ferroelectric orthorhombic (Pca2_1) ZrO₂ (001) film sandwiched between short-circuited SrO-terminated SrVO₃(001) electrodes, 8 cation planes thick, cubic perovskite SrVO3 strained to fit the film, abrupt single-domain model, polarization counted from cubic fluorite | r²SCAN+rVV10 (remark: not checked against measurements; the electrode is strained by up to 6.3%) | out-of-plane polarisation at the film centre normalised to the bulk value: 113 %
short-circuited W(110)/Pca2_1-Hf₀.₅Zr₀.₅O₂(001)/W(110) heterostructure, 8 cation planes thick, ordered alloy, bcc W strained to fit the film, abrupt single-domain model, polarization counted from cubic fluorite, with 1/6 O removed for each outermost cation at its top interface, polarized toward the top interface | r²SCAN+rVV10 (remark: not checked against measurements) | out-of-plane polarisation at the film centre normalised to the bulk value: 105 %
a shorted capacitor of polar (Pca21) Hf0.5Zr0.5O2 (111) between Ru(0001) electrodes, 6 cation planes thick, ordered alloy, hcp Ru strained to fit the film, abrupt single-domain model, polarization counted from cubic fluorite, with 1/2 O added and 1/2 H added for each outermost cation at its top interface, polarized toward the top interface | r²SCAN+rVV10 (remark: not checked against measurements; the film became distorted at an interface) | out-of-plane polarisation at the film centre normalised to the bulk value: 135 %
short-circuited MIM structure (insulator: wurtzite GaN(0001), electrodes: MoSi₂(110)), 8 cation planes thick, tetragonal MoSi2 strained to fit the film, single domain | r²SCAN+rVV10 (remark: not checked against measurements; the electrode is strained by up to 5.8%; an electrode reconstructed; an interface reacted) | out-of-plane polarisation at the film centre normalised to the bulk value: 101 %
short-circuited MIM structure (insulator: wurtzite AlN(0001), electrodes: RhAl(110)), 8 cation layers thick, CsCl-type RhAl strained to match the film, abrupt interfaces, single domain | r²SCAN+rVV10 (remark: not checked against measurements; the electrode is strained by up to 6.4%) | out-of-plane polarisation at the film centre normalised to the bulk value: 100 %
a shorted capacitor of polar (Pca21) Hf0.5Zr0.5O2 (001) between Si-ended CoSi2(001) electrodes, 8 cation planes thick, ordered alloy, fluorite-type CoSi2 strained to fit the film, abrupt single-domain model, polarization counted from cubic fluorite | r²SCAN+rVV10 (remark: not checked against measurements; the electrode is strained by up to 5.1%) | out-of-plane polarisation at the film centre normalised to the bulk value: 101 %
short-circuited Mo(110)/Pca2_1-Hf₀.₅Zr₀.₅O₂(001)/Mo(110) heterostructure, 8 cation planes thick, ordered alloy, bcc Mo strained to fit the film, abrupt single-domain model, polarization counted from cubic fluorite, with 1 O added for each outermost cation at its top interface, polarized away from the top interface | r²SCAN+rVV10 (remark: not checked against measurements) | out-of-plane polarisation at the film centre normalised to the bulk value: 92 %
short-circuited metal-ferroelectric-metal capacitor of P4mm PbZr₀.₅Ti₀.₅O₃(001) with SrO-terminated SrRuO₃(001) as the metal, 17 cation planes thick, ending in (Zr,Ti)O2, ordered alloy, cubic perovskite SrRuO3 strained to fit the film, abrupt single-domain model | r²SCAN+rVV10 (remark: not checked against measurements; a band edge is near the Fermi level in r2SCAN+rVV10, so carriers may spill into the film) | out-of-plane polarisation at the film centre normalised to the bulk value: 80 %
a shorted capacitor of tetragonal (P4mm) PbZr0.5Ti0.5O3 (001) between MoO2-ended SrMoO3(001) electrodes, 17 cation planes thick, ending in PbO, ordered alloy, cubic perovskite SrMoO3 strained to fit the film, abrupt single-domain model | r²SCAN+rVV10 (remark: not checked against measurements; carriers spilled into the film in r2SCAN+rVV10, so barriers and fields reflect a pinned band edge, not the interface) | out-of-plane polarisation at the film centre normalised to the bulk value: 91 %
a shorted capacitor of tetragonal (P4mm) PbTiO3 (001) between SrO-ended SrRuO3(001) electrodes, 17 cation planes thick, ending in TiO2, cubic perovskite SrRuO3 strained to fit the film, abrupt single-domain model, with Al in place of all the outermost cations at its top interface, polarized toward the top interface | r²SCAN+rVV10 (remark: not checked against measurements; carriers spilled into the film in r2SCAN+rVV10, so barriers and fields reflect a pinned band edge, not the interface) | out-of-plane polarisation at the film centre normalised to the bulk value: 85 %
Mo(110)/w-AlN(0001)/Mo(110) capacitor in short circuit, 6-cation-layer monodomain film, abrupt interfaces, body-centered cubic molybdenum strained to match | r²SCAN+rVV10 (remark: not checked against measurements; the film is so thin that its interfaces distort its middle) | out-of-plane polarisation at the film centre normalised to the bulk value: 102 %
short-circuited Al(111)/Pca2_1-ZrO₂(001)/Al(111) heterostructure, 8 cation monolayers, single-domain state, abrupt contacts to face-centred cubic Al strained onto the film, P defined relative to centrosymmetric cubic fluorite | r²SCAN+rVV10 (remark: not checked against measurements; the electrode is strained by up to 6.5%) | out-of-plane polarisation at the film centre normalised to the bulk value: 105 %
short-circuited Pt/BaTiO₃/Pt heterostructure (tetragonal P4mm film, all layers (001)-oriented), monodomain ferroelectric of 17 cation planes with TiO₂ terminations, biaxially strained by -3%, fcc platinum epitaxially strained to it, atomically sharp interfaces | r²SCAN+rVV10 (remark: not checked against measurements; a band edge is near the Fermi level in r2SCAN+rVV10, so carriers may spill into the film) | out-of-plane polarisation at the film centre normalised to the bulk value: 93 %
short-circuited MIM structure (insulator: wurtzite AlN(0001), electrodes: TiN(110)), 8 cation monolayers, single-domain state, abrupt contacts to rs-TiN strained onto the film | r²SCAN+rVV10 (remark: not checked against measurements; the electrode is strained by up to 6.0%) | out-of-plane polarisation at the film centre normalised to the bulk value: 97 %
a shorted capacitor of wurtzite AlN (0001) between Nb-ended NbN(111) electrodes, 8 cation planes thick, rock-salt NbN strained to fit the film, abrupt single-domain model | r²SCAN+rVV10 (remark: not checked against measurements; an electrode reconstructed) | out-of-plane polarisation at the film centre normalised to the bulk value: 99 %
short-circuited metal-ferroelectric-metal capacitor of P4mm KNbO₃(001) with SrO-terminated SrRuO₃(001) as the metal, 17 cation layers, NbO₂-terminated, cubic perovskite SrRuO₃ strained to match the film, abrupt interfaces, single domain | r²SCAN+rVV10 (remark: not checked against measurements; carriers spilled into the film in r2SCAN+rVV10, so barriers and fields reflect a pinned band edge, not the interface) | out-of-plane polarisation at the film centre normalised to the bulk value: 71 %
Nb(110)/w-AlN(0001)/Nb(110) capacitor in short circuit, 8-cation-layer monodomain film, abrupt interfaces, body-centered cubic niobium strained to match | r²SCAN+rVV10 (remark: not checked against measurements) | out-of-plane polarisation at the film centre normalised to the bulk value: 101 %
W(110)/w-Al₀.₆₇Sc₀.₃₃N(0001)/W(110) capacitor in short circuit, 8 cation monolayers, alloy ordered with zigzag chains of the minor cation, misfit taken up by straining the bcc W, atomically abrupt interfaces, no domain walls | r²SCAN+rVV10 (remark: not checked against measurements) | out-of-plane polarisation at the film centre normalised to the bulk value: 103 %
short-circuited Re(0001)/wurtzite AlN(0001)/Re(0001) capacitor, 8 cation planes thick, hcp Re strained to fit the film, abrupt single-domain model | r²SCAN+rVV10 (remark: not checked against measurements) | out-of-plane polarisation at the film centre normalised to the bulk value: 100 %
a shorted capacitor of tetragonal (P4mm) KNbO3 (001) between Ag(001) electrodes, 16 cation planes thick, ending in NbO2 below and KO above, fcc Ag strained to fit the film, abrupt single-domain model, polarized toward the top interface | r²SCAN+rVV10 (remark: not checked against measurements; carriers spilled into the film in r2SCAN+rVV10, so barriers and fields reflect a pinned band edge, not the interface) | out-of-plane polarisation at the film centre normalised to the bulk value: 121 %
V(110)/w-AlN(0001)/V(110) capacitor in short circuit, 8-cation-layer monodomain film, abrupt interfaces, body-centered cubic vanadium strained to match | r²SCAN+rVV10 (remark: not checked against measurements) | out-of-plane polarisation at the film centre normalised to the bulk value: 102 %
a shorted capacitor of wurtzite Al0.67Sc0.33N (0001) between Hf(0001) electrodes, 8 cation planes thick, ordered alloy with zigzag chains of the rarer cation, hcp Hf strained to fit the film, single domain | r²SCAN+rVV10 (remark: not checked against measurements; an interface reacted; a band edge is near the Fermi level in r2SCAN+rVV10, so carriers may spill into the film) | out-of-plane polarisation at the film centre normalised to the bulk value: 102 %
Pt(111)/w-AlN(0001)/Pt(111) capacitor in short circuit, t_FE = 10 cation layers, Pt (FCC) strained to match the FE, single domain, abrupt metal/FE interfaces | r²SCAN+rVV10 (remark: not checked against measurements; an electrode reconstructed) | out-of-plane polarisation at the film centre normalised to the bulk value: 100 %
shorted capacitor of wurtzite Al0.67Sc0.33N (0001) on Pt(111) and under Ti-ended TiN(111), 8 cation planes thick, ordered alloy with zigzag chains of the rarer cation, fcc Pt and rock-salt TiN strained to fit the film, abrupt single-domain model, polarized away from the top interface | r²SCAN+rVV10 (remark: not checked against measurements; the top electrode is strained by up to 5.6%) | out-of-plane polarisation at the film centre normalised to the bulk value: 107 %
shorted metal-ferroelectric-metal structure of Pca2_1 Hf₀.₅Zr₀.₅O₂(111) with Mo-terminated MoN(0001) as top and bottom electrodes, monodomain ordered-alloy ferroelectric 6 cation layers thick, NiAs-type MoN constrained to its in-plane lattice, abrupt interfaces, polarization with respect to Fm-3m fluorite | r²SCAN+rVV10 (remark: not checked against measurements; the electrode is strained by up to 5.4%) | out-of-plane polarisation at the film centre normalised to the bulk value: 89 %
shorted metal-ferroelectric-metal structure of Pca2_1 ZrO₂(001) with Ti-terminated TiN(111) as top and bottom electrodes, abrupt monodomain MFM stack, ferroelectric of 6 cation layers, rs-TiN strained to its lattice, P with respect to cubic fluorite | r²SCAN+rVV10 (remark: not checked against measurements; the film is so thin that its interfaces distort its middle) | out-of-plane polarisation at the film centre normalised to the bulk value: 76 %
a shorted capacitor of polar (Pca21) Hf0.5Zr0.5O2 (001) between TaN(001) electrodes, 8 cation planes thick, ordered alloy, rock-salt TaN strained to fit the film, abrupt single-domain model, polarization counted from cubic fluorite | r²SCAN+rVV10 (remark: not checked against measurements; the electrode is strained by up to 6.9%) | out-of-plane polarisation at the film centre normalised to the bulk value: 92 %
shorted capacitor of polar (Pca21) Hf0.5Zr0.5O2 (001) on W(110) and under Mo(110), 8 cation planes thick, ordered alloy, bcc W and bcc Mo strained to fit the film, abrupt single-domain model, polarization counted from cubic fluorite, polarized away from the top interface | r²SCAN+rVV10 (remark: not checked against measurements) | out-of-plane polarisation at the film centre normalised to the bulk value: 106 %
a shorted capacitor of wurtzite Al0.67Sc0.33N (0001) between C-ended TiC(111) electrodes, 8 cation planes thick, ordered alloy with zigzag chains of the rarer cation, rock-salt TiC strained to fit the film, single domain | r²SCAN+rVV10 (remark: not checked against measurements; the electrode is strained by up to 7.1%; an electrode reconstructed; an interface reacted; a band edge is near the Fermi level in r2SCAN+rVV10, so carriers may spill into the film) | out-of-plane polarisation at the film centre normalised to the bulk value: 91 %
Ni(111)/w-Al₀.₇₅Sc₀.₂₅N(0001)/Ni(111) capacitor in short circuit, MFM stack with abrupt interfaces, single-domain FE of 8 cation layers, lower-fraction cation in ordered zigzag chains, FCC nickel strained to the FE lattice | r²SCAN+rVV10 (remark: not checked against measurements) | out-of-plane polarisation at the film centre normalised to the bulk value: 101 %
RuAl(001)/KNbO₃(001)/RuAl(001) capacitor (P4mm film, Ru-terminated electrodes) under short-circuit boundary conditions, t_FE = 17 cation layers, KO-terminated, RuAl (CsCl type) strained to the FE lattice, sharp interfaces, single domain | r²SCAN+rVV10 (remark: not checked against measurements; the electrode is strained by up to 5.8%; carriers spilled into the film in r2SCAN+rVV10, so barriers and fields reflect a pinned band edge, not the interface) | out-of-plane polarisation at the film centre normalised to the bulk value: 88 %
short-circuited metal-ferroelectric-metal capacitor of P4mm PbZr₀.₅Ti₀.₅O₃(001) with IrO₂-terminated SrIrO₃(001) as the metal, 17 cation planes thick, ending in PbO, ordered alloy, cubic perovskite SrIrO3 strained to fit the film, abrupt single-domain model | r²SCAN+rVV10 (remark: not checked against measurements) | out-of-plane polarisation at the film centre normalised to the bulk value: 90 %